{"compound": "Ga₁₆Co₇Hf₆", "space_group": "Fm3̄m, no. 225", "method": "DFT-r2SCAN", "N(EF) [per eV per atom]": 0.60}
{"compound": "MgY₂La", "space_group": "Immm, no. 71", "method": "DFT-r2SCAN", "principal EFG component Vzz at the Mg site [×10²¹ V/m²]": -0.30, "η of the EFG at Mg": 0.56, "absolute value of the nuclear quadrupole coupling constant of magnesium [MHz]": 1.43, "max. NQR freq. (Mg) [MHz]": 0.408}
{"compound": "TiCuCsSe₃", "space_group": "P2₁/m, no. 11", "method": "r²SCAN+rVV10", "E above hull [meV atom⁻¹]": 17, "cohesive energy Ec [eV/atom]": 4.16, "ρ [g/cc]": 5.25}
{"compound": "CaNi2AsP", "space_group": "I4mm", "method": "DFT-HSE06", "theoretical bandgap [eV]": 0.00}